DFT results

At the GGA-PBEsol level, GaBiO$_3$ [Cm, No. 8] shows a V/N of 12.9 Å³ per atom.
According to MACE-MPA-0 (machine-learned potential), orthorhombic ruthenium diboride (+1% equibiaxial strain in (100), other strain components zero) has a ΔE vs. the undeformed cell of 4.218 meV/atom and a half-trace of the in-plane stress tensor (compression negative) of 7.300 GPa.
At the M06-SX level, Zn$_3$MgSe$_2$Te$_2$ [P3m1, No. 156] shows a calculated minimum direct band gap of 1.532 eV.
At the GGA-PBEsol level, LiY$_3$La$_2$S$_8$ [P1, No. 1] shows an effective mass of electrons of 0.57 mₑ.
At the HSE06 level, GaScIn2N4 [Cm] shows a calculated band gap of 2.09 eV.
At the HISS+SOC level, SnZrTiSe$_6$ [R3, No. 146] (at the lattice parameters of HfZrSnSe$_6$) shows a calculated band gap of 0.64 eV.
At the GGA-PBEsol level, Sn$_2$Au [Pnnm, No. 58] (under biaxial strain of +1.5% in the (010) plane) (remark: doubtful) shows a ΔE vs. the undeformed cell of 3.969 meV/atom.
According to LDA, GaAlPSb [Cc, No. 9] has a calculated band gap of 1.11 eV.